Calculated properties

* Nb$_2$PtPd (#139): r2SCAN mass per unit volume 12.55 g/cc, average nearest-neighbor distance 2.805 Å, lattice parameter a 3.966 Å, c-axis length 8.198 Å, average Pd-site bond length (12 nearest neighbors) 2.836 Å
* In$_2$GaAsP$_2$ (#119): r²SCAN+SOC volume 24.6 Å^3/atom
* wurtzite MgTe: PBEsol wavenumber of the lowest-lying optical phonon at the Brillouin zone centre (negative if imaginary) 36.35 cm-1, lattice thermal conductivity (κ$_{xx}$ + κ$_{yy}$ + κ$_{zz}$)/3 at 300 K 8.398 W/(m K), 300 K lattice thermal conductivity (LTC) transverse to the c axis 7.938 W/(m K), c-axis lattice thermal conductivity at 300 K 9.318 W/(m K), average lattice thermal conductivity of the isotopically pure crystal at 300 K 8.634 W/(m K)
* Nb$_2$V$_2$CN$_3$ (#156): PBEsol bulk modulus K 324 GPa
* CuSbTe (#31): r2SCAN average DOS within approximately ±0.2 eV of the Fermi level 0.363 states/eV per atom, free-carrier plasma energy averaged over all directions 4.045 eV, ⟨ρλ⟩ (orientational average) 20.30 10⁻¹⁶ Ω m²
* VMo$_3$Ru$_4$ (#187): r2SCAN average DOS within approximately ±0.2 eV of the Fermi level 0.911 states/eV per atom, spin polarization near E$_F$ -1.66 %, maximum site-projected spin moment 1.109 μB
* ordered ZnS$_{0.6}$Se$_{0.4}$ (#5): r2SCAN low-frequency dielectric constant 8.9
* Al$_3$AsSb$_2$ (#44): LDA computed minimum direct band gap 1.087 eV